Task: estimate the DFT-PBEsol result for a Rb_Ba center (6-fold site) in monoclinic Ba3MoO6 (space group P21/c) (1 in every 12 substituted).
Answer: computed widest gap near the Fermi level 1.885 eV and computed gap between filled and empty levels 0.196 eV

Task: estimate the DFT (LDA) result for tetragonal Hf3N4Ti (space group P4/mmm).
Answer: density of states within about 0.4 eV of the Fermi level 0.354 states/eV per atom

Task: estimate the BEEF-vdW result for hexagonal AgSc6Zr2 (space group P-62m) (remark: doubtful: it includes the strain energy of another functional's geometry).
Answer: energy of formation -0.05 eV per atom

Task: estimate the mBEEF result for In substituting for Zn (site 2 of 2) in CdZn3Se4 (space group Pmm2) (1 in 12) (remark: doubtful: it includes the strain energy of another functional's geometry).
Answer: substitution energy 1.47 eV